Simulation summary

With DFT (PBEsol), we obtain for Pd5HgSe in P4/mmm (r2SCAN structure) a ballistic conductance per area (across the (001) plane) of 0.280 ×10¹⁵ S/m², a ballistic conductance per area (across the (100) plane) of 0.260 ×10¹⁵ S/m², a ballistic conductance per area (across the (110) plane) of 0.275 ×10¹⁵ S/m², a ballistic conductance per area (across the (101) plane) of 0.276 ×10¹⁵ S/m² and a ballistic conductance per area (across the (111) plane) of 0.275 ×10¹⁵ S/m².

With harmonic transition-state theory on RPBE//rev-vdW-DF2, we obtain for the loss of one H atom from adsorbed CH3CH2CH2CH3 to the Ir(211) surface, leaving CH3CH2CH2CH2* and H* a log10 of the backward rate constant in s⁻¹ (300 °C, per site at unit coverages) of 4.2 and a log10 of the reaction probability per collision from the gas (300 °C) of -9.0.

Calculations on tetragonal (P42/nmc) ZrO2 with Lu on 12.5% of the cation sites and Ta on 12.5% of the cation sites (stress-free, one quasi-random Zr24Lu4Ta4O64 cell) with DFT-LDA (remark: not checked against measurements) yield a mean optical permittivity of 5.51.

Calculations on the dissociative (e,2e) reaction of gas-phase Ru(O2CH)3 leading to neutral Ru(O2CH)2 and structurally rearranged O2CH⁺ with B2GP-PLYP-D3(BJ)//ωB97X-D3(BJ) (remark: not checked against measurements) yield a thermochemical threshold energy at 0 K of 10.75 eV.

Calculations on the band of the symmetric Ru-N stretch of N bonded to two C and two Ru (mixed with the motion of the slab's own bonds; one mode per cell) at the reacting site before the step NMe2* + H* → HNMe2 (earlier: HNMe2 dissociates at a bond to H) on adsorbate-free Ru(0001) (1.0 nm² cell) with DFT (PBEsol) yield a mean length of the stretching bonds of 2.112 Å.

Calculations on an isolated Pd⁰–Pd⁰ atom pair (lowest electronic state found, spin-unrestricted) with scalar-relativistic r2SCAN yield an expectation value of S² (1.4 Å apart) of 2.01, an expectation value of S² (1.5 Å apart) of 0.00, an expectation value of S² (1.6 Å apart) of 0.00, an expectation value of S² (1.8 Å apart) of 2.01, an expectation value of S² (2 Å apart) of 2.01 and an expectation value of S² (2.2 Å apart) of 2.00.

Calculations on gaseous InCl(OH)⁺ (singlet, cation of: chloro(hydroxo)indium) with ωB97X-D3(BJ) yield a harmonic wavenumber (mode 1 of 6 in ascending order) of 123 cm-1, a harmonic wavenumber (mode 2 of 6 in ascending order) of 141 cm-1, a harmonic wavenumber (mode 3 of 6 in ascending order) of 450 cm-1, a harmonic wavenumber (mode 4 of 6 in ascending order) of 719 cm-1, a harmonic wavenumber (mode 5 of 6 in ascending order) of 874 cm-1 and a harmonic wavenumber (mode 6 of 6 in ascending order) of 3819 cm-1.

Calculations on the four-layer ABC-stacked (cubic) inclusion on (0001) in hexagonal CdSe in P63mc (both faces together, repeated every 57 Å) with HSE06 on r2SCAN geometries (remark: not checked against measurements) yield a computed band gap narrowing of 0.032 eV, a valence band edge relative to the perfect crystal's of 0.010 eV, a conduction band edge relative to the perfect crystal's of -0.022 eV and a computed band gap without the fault of 1.547 eV.

Calculations on splitting of chemisorbed CH3C(CH2)CH3 into adsorbed CH3C(CH2)CH2 and a hydrogen adatom on Si-terminated WSi2(112) with the tetragonal structure with r2SCAN+rVV10//rev-vdW-DF2 (remark: not checked against measurements) yield a reaction energy (each species adsorbed separately) of -0.39 eV.

Calculations on the gas-phase dissociation TiEtCl2⁻ (rearranged) → TiCl2 + C2H5⁻ with ωB97M-V//ωB97X-D3(BJ) (remark: not checked against measurements) yield a dissociation energy at 0 K of 4.07 eV.

Calculations on copper adatom on a free-standing trigonal-prismatic (2H) MoSe2 monolayer with dielectric-dependent range-separated hybrid r2SCAN (remark: a charge is only barely stable) yield a most stable charge with Fermi level in mid gap of 1 e, a highest stable charge of 1 e and a lowest stable charge of -1 e.

With PBE0-D3(BJ), we obtain for gaseous ScCp2(tBu) a dipole moment of 1.19 D, a HOMO energy of -5.43 eV, a computed HOMO-LUMO gap of 4.19 eV, a zero-point energy of 758.1 kJ/mol, a standard entropy at 298 K of 511 J/(mol K) and a harmonic wavenumber of the strongest infrared band of 2962 cm-1.

Calculations on gaseous ScMe (name: methylscandium) with B2GP-PLYP-D3(BJ)//ωB97X-D3(BJ) (remark: not checked against measurements; not a one-electron transition, so may not be a spectrum's first strong band) yield a vertical ionization energy of 6.21 eV.

With HSE06 on r2SCAN+rVV10 geometries, we obtain for AlN (wurtzite), B content 8.33% of cation sites ((0001) film at -3% biaxial strain, one quasi-random Al44B4N48 cell) (remark: this method missed its lab check) a computed band gap (counting any defect levels) of 6.05 eV.

With CCSD(T)//ωB97X-D3(BJ), we obtain for electron-impact ion-pair formation from gas-phase Se(CF3) giving CF3⁺ + Se⁻ (remark: not checked against measurements) a thermochemical threshold energy at 0 K of 9.66 eV.

Calculations on the S_Ni substitutional defect at the (101) twin boundary in MnP-type NiSi (one solute atom per 1.01 nm²) with DFT (PBEsol) (remark: not checked against measurements; the solute relaxes over 1 Å off that site) yield a segregation energy from a substitutional site in bulk NiSi (negative if bound) (most stable site) of -1.70 eV.

With optB88-vdW//rev-vdW-DF2, we obtain for splitting of chemisorbed CH3NH2 into adsorbed CH2NH2 and a hydrogen adatom on Si-terminated CoSi2(111) (remark: the same calculation in rev-vdW-DF2 missed its lab check) an activation barrier from the adsorbed reactant of 1.56 eV and an energy of the transition state relative to the gas-phase reactant of 0.42 eV.

With HSE06-D3(BJ)//r2SCAN+rVV10, we obtain for the reaction [C4H12NSi]* + Ru(tmm)(CO)3 → [C4H12NSi]Ru(tmm)(CO)2* + CO (Ru(tmm)(CO)3 = tricarbonyl(trimethylenemethane)ruthenium) at a full inhibitor layer of bis(dimethylamino)dimethylsilane (bound by SiMe2(NMe2)2 + H* → SiC4H12N* + C2H7N; 1.8 per nm²), less one molecule per cell, on amorphous Al2O3 with 7.2 OH per nm² (1.11 nm² cell) (remark: not checked against measurements; one patch of a glass that a learned potential made; the slab has a lower form) a reaction energy (from the separated reactants to the adsorbed products) of 0.51 eV and a reaction energy (from the separated reactants to the separated products) of 0.73 eV.

Calculations on the reaction O-H* + Hf(OtBu)4 → O-Hf(OtBu)3* + tBuOH (Hf(OtBu)4 = tetrakis(tert-butoxo)hafnium) at a full inhibitor layer of acetic acid (bound by AcOH + OH* → C2H3O2* + H2O; 3.4 per nm²) on a-SiO2 (4.1 OH/nm²) (1.45 nm² cell) with r2SCAN+rVV10 (remark: not checked against measurements; an unconfirmed saddle; one patch of a glass that a learned potential made; the slab has a lower form) yield a transition-state energy (relative to the separated reactants) of -0.45 eV and an activation barrier (from the adsorbed state) of 0.77 eV.

Calculations on a single O atom adsorbed on a free-standing 2H-MoS2 monolayer at +4% biaxial strain with r2SCAN+rVV10 (remark: not checked against measurements) yield a binding energy of the free neutral atom to the sheet (positive if bound) of 3.49 eV.

With ωB97M-V//ωB97X-D3(BJ), we obtain for gaseous Cu(O2CH)2⁺ (singlet, cation of: bis(formato)copper) an electronic energy of the triplet relative to the singlet of 0.43 eV.

With ωB97X-D3(BJ), we obtain for gaseous La(OMe)2⁻ (singlet, anion of: dimethoxolanthanum) a Hirshfeld charge on the La atom of -0.14 e and a Hirshfeld charge on each methoxo ligand of -0.43 e.

Calculations on an ordered monolayer of the thiol C11H24OS (R-SH → RS* + ½ H2, R = 11-hydroxyundecyl) on bare W(110) substrate with r2SCAN+rVV10 on rev-vdW-DF2 geometries (remark: not checked against measurements; a small difference, which magnifies errors) yield a reaction energy per added molecule (on going from 3.54 to 4.04 per nm², negative if favourable) of -3.4 eV and a reaction energy per added molecule (on going from 4.04 to 4.72 per nm², negative if favourable) of -3.3 eV.

With transition-state theory on HSE06-D3(BJ)//r2SCAN+rVV10, we obtain for the reaction N-H* + Hf(OiPr)4 → N-Hf(OiPr)3* + iPrOH (Hf(OiPr)4 = tetraisopropoxohafnium) at a full inhibitor layer of acetic acid (bound by AcOH + NH2* → C2H3O2* + NH3; 4.3 per nm²), less one molecule per cell, on amorphous Si3N4 with surface densities of 4.3 NH2 and 4.3 NH per nm² (1.16 nm² cell, gas at 10 Pa) (remark: not checked against measurements; crowded by its periodic images; its edge-sharing tetrahedra may be unusually reactive; one patch of a glass that a learned potential made; the slab has a lower form; with estimated vibrations) a Arrhenius activation energy of the reaction from the adsorbed state (250 °C) of 1.21 eV and a log10 of the rate constant of the reaction from the adsorbed state in s⁻¹ (250 °C) of 1.4.

With LAK on r2SCAN geometries, we obtain for an O atom (bonded to 3 In and 1 Zn; 3.05 Å from the defect) at an O vacancy holding two H (charge 0; as two H on metals; the missing O was bonded to 1 In, 1 Ga and 2 Zn; nearest metals Zn at 1.9 Å, Ga at 1.9 Å, Zn at 2.2 Å, In at 2.8 Å and Ga at 3.4 Å) in In-Ga-Zn oxide (amorphous, 3:1:2 metal atomic ratio) (remark: such values missed their lab check; a learned potential made the glass) a quadrupole coupling C_Q of ¹⁷O of 3.80 MHz.

Calculations on a Ga atom (neighbours O at 1.85, 1.86, 1.87 and 1.88 Å; nearest metal Ga at 2.73 Å; 3.91 Å from the defect) at an O vacancy (charge +1; the missing O was bonded to 1 In and 2 Ga; nearest metals Ga at 1.5 Å, Ga at 2.5 Å, In at 2.6 Å, In at 3.4 Å and Ga at 3.6 Å) in amorphous indium gallium oxide with an atomic In:Ga ratio of 1:5 with DFT (r2SCAN) (remark: not checked against measurements; a learned potential made the glass; this method's Ga and In couplings were 30 to 70% too small in two measured radicals; the isotropic part lacks core polarization; this form is never the stable one in HSE06) yield an isotropic ⁶⁹Ga hyperfine coupling of 109 MHz, a principal ⁶⁹Ga hyperfine value (smallest in size) of 105 MHz, a principal ⁶⁹Ga hyperfine value (middle in size) of 106 MHz and a principal ⁶⁹Ga hyperfine value (largest in size) of 115 MHz.

Calculations on tetrakis(tert-butoxo)hafnium adsorbed on amorphous WO3 with 4.1 OH per nm² (a model of tungsten's native oxide) (1.46 nm² cell) with r2SCAN+rVV10 (remark: not checked against measurements; one patch of a glass that a learned potential made) yield a molecular adsorption energy (negative if bound) of -1.46 eV.

Calculations on the reaction Ni(CH2CHCH2)Cp(g) + 3 AlH3(N(CH3)3)(g) → NiAl3(s) + 3/2 CpH(g) + 3 N(CH3)3(g) + 4 H2(g) + 1/2 CH4(g) with rev-vdW-DF2 (remark: this method missed its lab check, putting depositions too far uphill) yield an electronic reaction energy of -2.42 eV, a reaction free energy with each gas at 1 bar (200 °C) of -5.40 eV, a reaction free energy with each gas at 1 bar (300 °C) of -5.99 eV and a reaction free energy with each gas at 1 bar (400 °C) of -6.59 eV.

Calculations on the reaction Ge-H* + SiH3(NiPr2) → Ge-SiH3* + HNiPr2 (ligand exchange on a hydrogen-ended surface) on Ge(100)-(2×1) with H-Ge-Ge-H surface dimers (1.28 nm² cell) with r2SCAN+rVV10 yield a zero-point correction to the activation barrier (from the adsorbed state) of 0.12 eV, a zero-point correction to the transition-state energy (relative to the separated reactants) of 0.13 eV, a zero-point correction to the adsorption energy before reaction of 0.01 eV and a zero-point correction to the reaction energy (from the separated reactants to the separated products) of 0.08 eV.

With RPBE//rev-vdW-DF2, we obtain for the decomposition of surface-bound Co(CH3C(O)CHC(CH2)O)(acac) to adsorbed cobalt mono(acetylacetonate) and adsorbed CH3C(O)CHC(CH2)O on the cobalt (0001) surface (acac: acetylacetonate) (remark: no saddle, and the path may rise further) an energy of the proposed path's top above the adsorbed reactant of 0.73 eV.

Calculations on the reaction SiOH* → OH* + Si* on Si-terminated Mo5Si3(110) with RPBE//rev-vdW-DF2 yield an activation barrier from the adsorbed reactant of 1.15 eV.

With transition-state theory on r2SCAN+rVV10, we obtain for the reaction [C6H4N3]* + MoO2Cl2 → Cl* + [C6H4N3]MoO2Cl* at a full inhibitor layer of benzotriazole (bound by benzotriazole → C6H4N3* + ½ H2; 5.0 per nm²), less one molecule per cell, on pristine TiN(100) (1.78 nm² cell, gas at 10 Pa) (remark: not checked against measurements; an unconfirmed saddle; its electronic state is in doubt; with estimated vibrations) a log10 of the prefactor of the reaction from the adsorbed state in s⁻¹ (400 °C) of 10.5 and a log10 of the rate constant of the reaction from the adsorbed state in s⁻¹ (400 °C) of 0.6.